amorphous InGaZnO4 of low density (5.24 g/cm³), O atom (neighbours Ga at 1.86 Å (which has 4 O), Ga at 1.92 Å (5 O), In at 2.09 Å (4 O); 2.96 Å from the defect) at an O vacancy holding one H (charge +1; as H on metal; the missing O was bonded to 2 In and 2 Zn; nearest metals Zn at 1.7 Å, In at 2.3 Å, Zn at 2.4 Å, In at 2.8 Å and Zn at 4.3 Å)
functional: r2SCAN ΔSCF
remark: not checked against measurements; a learned potential made the glass; includes a lasting rearrangement of the glass; without the cell's charged background, about 0.2 eV higher per unit of positive charge
core-level O 1s binding-energy shift (relative to its element's mean in the defect-free film): -0.27 eV